When tetragonal In3AgAs2S2 [P-4m2, No. 115] is calculated with r2SCAN+rVV10, the band centre from the valence band top (filled shells, As 4s) is -10.75 eV, the electrons per atom (filled shells, As 4p) is 3.8, the band centre from the valence band top (filled shells, As 4p) is -2.72 eV, the electrons per atom (filled shells, S 3p) is 4.8 and the band centre from the valence band top (filled shells, S 3p) is -3.10 eV.